DFT results

Calculations on a Zn atom (bonded to 4 O at 1.90 to 2.27 Å) in amorphous InGaZnO₄ quenched at 3 K/ps (defect-free, melt-quenched sample 7) with r2SCAN meta-GGA (remark: such values missed their lab check; a learned potential made the glass) yield a nuclear quadrupole coupling constant C_Q of ⁶⁷Zn of 42.4 MHz and a quadrupolar asymmetry parameter ηQ of 0.62.